TlAu2Sb [Pm]
functional: DFT (LDA)
remark: doubtful
average v_F: 8.865 10⁵ m/s